Calculated properties

We ran GGA-PBEsol on a neutral vacancy on the Al sublattice (site 1 of 5) in ordered In0.125Al0.875N (space group Cm) (32-atom host supercell) and found that its net spin moment of the cell is 1 μB and its largest spin moment on one atom is 0.487 μB.

When ordered Ta0.25Nb0.75Au2 (space group Immm) is calculated with r²SCAN, the transverse speed of sound in a polycrystal is 2.068 km/s and the elastic Debye temperature is 268.1 K.

We ran GGA-PBEsol on a neutral Rh vacancy in ScRhNi4 (space group F-43m) (24-atom cell) and found that its density of states within about 0.4 eV of the Fermi level is 1.453 states/eV per atom, its net spin moment of the cell is 0.001 μB and its largest spin moment on one atom is 0.000 μB.

When the (001) surface of Ta2WGe3Si3 (space group C2) (6.6 Å film) is calculated with optB88-vdW (remark: doubtful: it includes the strain energy of another functional's geometry), the surface energy is 1.91 J/m².

When the (110) surface of Sc3HfCu2 (space group P4/mmm) (4.5 Å film) is calculated with r²SCAN, the surface energy is 1.31 J/m².

When the (100) CoPtNi2 surface (space group I4/mmm) (9.0 Å thick layer) is calculated with HSE, the work function is 4.44 eV.

We ran LDA on the (010) Ir3Zn2Ga surface (space group Cmmm) (12.7 Å thick layer) (remark: doubtful: it includes the strain energy of another functional's geometry) and found that its surface energy is 2.64 J/m².

We ran GGA-PBEsol on a neutral Rh-on-Mg antisite in SrMgRh2Ge2 (space group P4mm) (24-atom cell) and found that its density of states within about 0.4 eV of the Fermi level is 0.378 states/eV per atom.

We ran GGA-PBEsol on SrY3Zn4 (space group P4/mmm) and found that its density of states within about 0.4 eV of the Fermi level is 0.819 states/eV per atom.

When the (11-20) Mg2CdZnTe4 surface (space group R3m) (9.0 Å thick layer) is calculated with HISS, the calculated smallest direct gap is 3.151 eV.

We ran GGA-PBEsol on RbLi2BiCl6 (space group R-3) and found that its volume is 29.3 Å³ per atom.

We ran r²SCAN on Zn substituting for Sb in a sheet of SbBO3 (1 in 6) and found that its calculated widest gap near the Fermi level is 2.919 eV and its calculated gap between filled and empty levels is 0.181 eV.